{"compound": "Nb2Cr3C2", "space_group": "C2/m", "method": "OFR2", "density of states N(E) averaged over approximately EF ± 0.4 eV [states/eV per atom]": 0.632}
{"compound": "ScTi2InC", "space_group": "P4/mmm", "method": "DFT (PBEsol)", "density of states N(E) averaged over approximately EF ± 0.4 eV [states/eV per atom]": 0.666}
{"compound": "Co9Ag7", "space_group": "P3m1", "system": "substitutional Ni impurity at the Co site (Ni_Co) (site 8 of 9), 11.1% Ni doping", "method": "HSE06 hybrid DFT", "remark": "doubtful: the cell isn't fully relaxed", "density of states N(E) averaged over approximately EF ± 0.4 eV [states/eV per atom]": 0.290, "spin polarization near the Fermi level [%]": -22.44, "total spin moment ms of the cell [Bohr magnetons]": 17.77, "highest spin moment of any atom [Bohr magnetons]": 2.336}
{"compound": "SnZnCrSe4", "space_group": "Imma", "system": "Pb substituting for Sn, 1 in 4", "method": "r2SCAN+rVV10", "density of states N(E) averaged over approximately EF ± 0.4 eV [states/eV per atom]": 0.279, "spin polarization near the Fermi level [%]": 42.24, "total spin moment ms of the cell [Bohr magnetons]": 12.05, "highest spin moment of any atom [Bohr magnetons]": 3.163}
{"compound": "Sc2CuGa2", "space_group": "P4/mbm", "system": "neutral Sc vacancy, 30-atom cell", "method": "r2SCAN meta-GGA", "density of states N(E) averaged over approximately EF ± 0.4 eV [states/eV per atom]": 0.653}
{"compound": "FeSi-type PdAl", "system": "substitutional vanadium impurity at the Pd site, 3.12% V doping", "method": "DFT-LDA", "remark": "doubtful", "density of states N(E) averaged over approximately EF ± 0.4 eV [states/eV per atom]": 0.268}
{"compound": "IrCo5Al2", "space_group": "Amm2", "system": "neutral Al-on-Co antisite defect (Al_Co) (site 1 of 3), 32 atoms/cell", "method": "r2SCAN meta-GGA", "density of states N(E) averaged over approximately EF ± 0.4 eV [states/eV per atom]": 0.637, "spin polarization near the Fermi level [%]": -50.73, "total spin moment ms of the cell [Bohr magnetons]": 31.77, "highest spin moment of any atom [Bohr magnetons]": 2.141}
{"compound": "SrInB2O6", "space_group": "R-3", "system": "substitutional Pb impurity at the In site (Pb_In), site fraction 1/4", "method": "HSE06 hybrid DFT", "density of states N(E) averaged over approximately EF ± 0.4 eV [states/eV per atom]": 0.343}